Calculated properties

According to r2SCAN with semicore states, an O atom (bonded to 1 Ga and 3 Zn at 1.93 to 2.04 Å) in amorphous 1:1:2 indium-gallium-zinc oxide (pristine, quenched model 2) (remark: such values missed their lab check; a learned potential made the glass) has a ¹⁷O QCC (C_Q) of 2.54 MHz. According to r2SCAN+rVV10, Sn(NMe2)4 adsorbed on α-quartz SiO2(0001) with 9.7 geminal silanols per nm² (molecularly adsorbed at 0.70 per nm²) (remark: this method missed its lab check; at best metastable, as a reacted form is lower in r2SCAN+rVV10) has an E_slab+ads − E_slab − E_ads,free of -1.02 eV. At the HSE06-D3(BJ)//r2SCAN+rVV10 level, the reaction O-H* + HfCl4 → O-HfCl3* + HCl at a full inhibitor layer of aniline (bound by aniline + OH* → C6H6N* + H2O; 4.2 per nm²), less one molecule per cell, on Cu2O(100) with 5.6 bridging OH/nm² (model of native copper oxide) (slab cell with a surface area of 1.43 nm²) (remark: not checked against measurements) shows an energy of the transition state with respect to the separated reactants of -0.58 eV, an activation energy E_a referenced to the adsorbed state of 0.82 eV, a change in transition-state energy on inhibition, inhibited minus uninhibited, most favourable site on each surface of 0.34 eV, an energy change of reaction from isolated reactants to adsorbed products of -0.73 eV and an energy of the separated products relative to the separated reactants of -0.67 eV. At the PBE0-D3(BJ)//ωB97X-D3(BJ) level, the Se(OH)2 + O⁻ channel of DEA to gaseous SeO(OH)2 (remark: not checked against measurements) shows a thermodynamic threshold (T = 0 K) of 2.70 eV. At the HSE06 on r2SCAN+rVV10 geometries level, polar o-ZrO2 co-doped with cation-site La (3.12%) and anion-site F (1.56%) (stress-free, single Zr31LaO63F special quasirandom structure, collective polarization reversal through the Pbcm intermediate with oxygen crossing the cation planes) shows a theoretical E_g (at the transition state) of 5.46 eV. According to PBE0-D3(BJ)//ωB97X-D3(BJ), gaseous NiFCl⁺ (quartet, cation of: chlorofluoronickel) (remark: the doublet is spin-contaminated, so the true gap may differ much; a ground state's spin is unsure) has an electronic spin-state splitting E_doublet − E_quartet of 0.25 eV. At the LAK on r2SCAN geometries level, an O atom (bonded to 1 In, 1 Ga and 1 Zn at 1.86 to 2.09 Å) in a-InGaZnO4 (cooling rate 270 K/ps) (pristine, quenched model 1) (remark: such values missed their lab check; a learned potential made the glass) shows a ¹⁷O QCC (C_Q) of 5.05 MHz. According to rev-vdW-DF2, a 4-atom Al cluster on bare MgO(100) (lowest form found, unreacted with the surface) (remark: the same calculation in r2SCAN+rVV10 missed its lab check; a cluster changed between flat and heaped in this method) has an E_b = [n E_adatom/slab − E_cluster/slab − (n − 1) E_slab]/n of 1.12 eV, a binding energy of one atom to the rest of the adsorbed cluster, relative to an isolated adatom (positive if bound) of 2.11 eV, an E_form per atom (vs. bulk metal) of 0.98 eV, an E_bind per atom, free-atom reference (positive = stable) of 2.37 eV and an energy required to break up into separate 2- and 2-atom clusters on the surface of 2.09 eV. According to CCSD(T)//ωB97X-D3(BJ), the dissociation of YCl3(CO) into YCl2(CO) and Cl in the gas phase (remark: not checked against measurements) has a bond dissociation energy D_0 of 5.24 eV. According to r2SCAN ΔSCF on HSE06 geometries, an O atom (bonded to 2 Si at 1.61 Å with an angle of 123°; 3.5 Å from the defect's centre; 0.4 Å into the amorphous SiO2 from the interface) at a Si dangling bond (backed by three Si, a centre of the Pb family) (charge +1; 2.6 Å into the Si from the interface) in a stack of SiO2 on Si(110) (model 2) (remark: atoms' shifts narrowly missed their lab check; one small model of the interface) has an O 1s core-level shift relative to the same atom in the defect-free structure of 0.40 eV. At the DFT-r2SCAN level, tetragonal P42/nmc HfO2 with Ba and Mo substituting 6.25% and 6.25% of the cations, respectively (stress-free, Hf28Ba2Mo2O64 SQS supercell, one configuration) (remark: not checked against measurements; the tetragonal cell is distorted, and is tetragonal only on average) shows an average high-frequency dielectric constant ε_∞ of 4.81. According to ωB97X-D3(BJ), the homogeneous gas reaction in which Ta(CH3)3Cl2 and SiH2Cl2 swap ligands to yield Ta(CH3)2Cl3 and SiH2ClCH3 has a length of the newly formed Ta–Cl bond in the first product of 2.32 Å, a Mayer bond index for the Ta-Cl bond formed in the first product of 1.13, a Hirshfeld charge of Ta in the first product of 0.65 e, a distance between the newly bonded Si and C atoms in the second product of 1.86 Å, a Mayer bond index for the Si-C bond formed in the second product of 1.13 and a partial atomic charge of silicon in the second product (Hirshfeld method) of 0.35 e.